First-principles data

Ga2Ti3Zr3 [No. 187] by BLYP (remark: doubtful: it includes the strain energy of another functional's geometry) -> heat of formation -0.19 eV per atom
Ba2FeRuS6 [No. 225] by PBEsol -> heat of formation -0.91 eV per atom
CoNi2PtW2 [No. 99] by HSE06 (remark: doubtful: it includes the strain energy of another functional's geometry) -> heat of formation 0.08 eV per atom
InSc3STe5 [Cm] by HSE06 (remark: doubtful: it includes the strain energy of another functional's geometry) -> heat of formation -1.25 eV per atom